{"formula": "PtLa", "sg": "Cmcm", "xc": "r2SCAN+rVV10", "volume [Å³ per atom]": 24.9}